Calculated properties

Task: estimate the HISS result for phosphorus at the carbon position in CScSnZr (P-6m2) (1 in every 8 substituted).
Answer: DOS within ~0.4 eV of EF 0.273 states/eV per atom

Task: estimate the hybrid DFT (HSE06) result for neutral oxygen at an interstitial site in As4Cu3La2Pd (P-4m2) (30-atom host supercell).
Answer: DOS within ~0.4 eV of EF 0.226 states/eV per atom

Task: estimate the DFT (PBEsol) result for lead at the antimony position in Pd5SbTi (P4/mmm) (1 in every 4 substituted).
Answer: DOS within ~0.4 eV of EF 0.581 states/eV per atom

Q: What does DFT (r2SCAN) give for a neutral Ni vacancy (12-fold site) in Zr3Ni4Si2 (P31m) (27-atom cell)?
A: The DOS within ~0.4 eV of EF is 0.742 states/eV per atom.

Task: estimate the DFT-LDA result for WGe2 (tungsten digermanide) (I4/mmm).
Answer: DOS within ~0.4 eV of EF 0.280 states/eV per atom

Q: What does hybrid DFT (HSE06) give for a neutral sulfur vacancy defect in CSV2 (R-3m) (28-atom host supercell)?
A: The DOS within ~0.4 eV of EF is 0.471 states/eV per atom.

Task: estimate the DFT (r2SCAN) result for the neutral cobalt self-interstitial in CoLa6Zn2 (P-62m) (27-atom host supercell).
Answer: DOS within ~0.4 eV of EF 1.043 states/eV per atom

Q: What does SCAN+rVV10 give for InMg3Rh3 (R-3m)?
A: The DOS within ~0.4 eV of EF is 0.291 states/eV per atom.

Task: estimate the DFT-LDA result for Hf substituting for Zr in ZrGe (Pnma) (1 in 16) (remark: doubtful: the average over energy may be far from the value at the Fermi level itself, and can even change the other way).
Answer: DOS within ~0.4 eV of EF 0.325 states/eV per atom

Q: What does r²SCAN+rVV10 give for a neutral aluminum vacancy defect in Al3Mg2Ni (P6_3/mmc) (36-atom host supercell)?
A: The DOS within ~0.4 eV of EF is 0.310 states/eV per atom.

Q: What does DFT (PBEsol) give for a neutral copper vacancy defect (site 4 of 5) in Cu10ScZr (Pmmm) (24-atom host supercell)?
A: The DOS within ~0.4 eV of EF is 0.671 states/eV per atom.

Q: What does optB88-vdW give for a neutral tantalum vacancy defect (site 1 of 3) in C5HfTa5 (C2/m) (33-atom host supercell)?
A: The DOS within ~0.4 eV of EF is 0.299 states/eV per atom.